DFT results

* tetragonal SrCaRu₂O₆ (P4/mmm): r2SCAN+SOC magnetization M 0.42 μ_B/atom
* monoclinic IrNi₅ (C2/m), uniaxial strain ∥ [001]: +1.6%: GGA-PBEsol cell volume per atom 11.1 Å³ per atom
* orthorhombic Ag₉Cu (Pmmm): HSE cell volume per atom 17.2 Å³ per atom
* tetragonal In₂GaPBi₂ (I-4m2), [001]–[110] shear strain: +2.4%: GGA-PBEsol density of states within about 0.2 eV of the Fermi energy 0.090 states/eV per atom, E_strained − E_unstrained 1.345 meV atom⁻¹, shearing stress (τ) 0.576 GPa
* Ba3SrSi2O8 (Amm2): HSE mass density 6.017 g cm⁻³, average nearest-neighbor distance 2.052 Å, lattice parameter along the a axis 5.411 Å, unit-cell parameter b 5.410 Å, unit-cell edge length c 12.89 Å, ⟨d⟩ from the Si site to its 6 NNs 1.859 Å
* tetragonal LaNiRuAl₂ (P4/nmm): r²SCAN cell volume per atom 18.3 Å³ per atom
* monoclinic Ti₂Se₃ (P2₁/m): HLE17 (remark: doubtful: the average over energy may be far from the value at the Fermi level itself, and can even change the other way) density of states within about 0.2 eV of the Fermi energy 0.543 states/eV per atom
* Zr3AlN (Cmcm), +3% uniaxial strain along [010], other dimensions held: r2SCAN-L density of states within about 0.2 eV of the Fermi energy 0.587 states/eV per atom